Task: estimate the r²SCAN result for NiOsO4 in Cmmm (temperature: 300) (remark: without scattering by electrons or spins).
Answer: largest principal value of the r2SCAN BTE lattice thermal conductivity tensor at 300 K 37.21 W/(m K), isotropic average of the lattice thermal conductivity tensor at 300 K without isotopic disorder (phonon Boltzmann equation, r2SCAN meta-GGA) 25.12 W/(m K), lattice contribution to the thermal conductivity along a at 300 K (Boltzmann transport, r2SCAN functional) 20.61 W/(m K), phonon thermal conductivity along b at 300 K from r²SCAN Boltzmann transport calculations 16.27 W/(m K) and c-axis lattice thermal conductivity at 300 K from the Boltzmann transport equation with r2SCAN 37.21 W/(m K)